Simulation summary

| compound | symmetry | system | theory | result |
|---|---|---|---|---|
| NaTlGa2Te3 | C2/m, No. 12 | temperature: 300 | Boltzmann equation in r2SCAN+rVV10 | isotropically averaged lattice contribution to the thermal conductivity at room temperature (vdW-corrected r2SCAN) 0.65 W/(m K); lattice thermal conductivity along the least conductive direction at room temperature (BTE, r2SCAN) 0.57 W/(m K); ratio of maximum to minimum directional lattice thermal conductivity at room temperature from the Boltzmann transport equation with the r2SCAN functional 1.41; average phonon broadening relative to mode frequency at room temperature from the BTE with the r2SCAN functional 5.87 %; r2SCAN BTE coherent share of κ_lat at room temperature 21.71 % |
| In2TiSe5 | P-1 | - | r2SCAN+rVV10 | elastic shear modulus 20 GPa; modulus of elasticity 52 GPa |
| K2Se3 | Cmce | - | r2SCAN | net magnetization 0.00 μB per atom |
| Lu5Co3 | P4/ncc | - | r2SCAN | bulk elastic modulus 60 GPa |
| Ta2O3Br3 | Amm2, No. 38 | gap: G0W0, wavelength: 589, thickness: 500 | an independent-particle absorption spectrum (r2SCAN, shifted to G0W0's gap) | calculated absorption onset relative to the band gap 0.31 eV; index of refraction n for 589 nm light 1.95; optical anisotropy Δn (589 nm) 0.185 |
| HfTaSi | P4/mbm, No. 127 | - | r2SCAN | net magnetization 0.00 μB per atom |
| MoTcAlB2 | Cmcm | - | r2SCAN | net magnetization 0.00 μB per atom |
| Y2Pt2O7 | Fd-3m, No. 227 | temperature: 300 | Boltzmann equation in PET-MAD, on a structure that the potential relaxed and DFT didn't | ratio of coherences' conductivity κ_C to total lattice thermal conductivity at room temperature (Boltzmann equation, machine-learned force field) 2.67 %; 4ph share of the total scattering rate of heat-carrying phonons at room temperature (phonon BTE with an ML potential) 4.3 %; thermal-conductivity-weighted median phonon mean free path at room temperature from the BTE with a machine-learning interatomic potential 177.1 nm; κ_ph(300 K) along a from Boltzmann transport with a machine-learned force field 21.22 W/(m K); MLIP-BTE κ_l ∥ b at room temperature 21.22 W/(m K); c-axis lattice thermal conductivity at room temperature from the Boltzmann transport equation with a machine-learned potential 21.22 W/(m K) |